{"formula": "Mo", "sg": "Im3̄m, cubic", "case": "(100) cleavage through a layer of substitutional W on Mo sites, 2.52 W atoms/nm² (1 per 4 primitive surface cells), charge-neutral supercell, cleaved between atomic layers 1.58 Å apart", "xc": "r2SCAN", "remark": "not checked against measurements; r2SCAN probably overstates the clean faces' magnetism", "change in the rigid work of separation per W atom (from the pure crystal's) [eV]": 0.54, "peak traction (in rigid separation) [GPa]": 44.3, "relative change in the peak traction (from the pure crystal's) [%]": 3.3}